CdPb4STe4 (R-3m)
functional: TM
atomic volume: 31 Å³/atom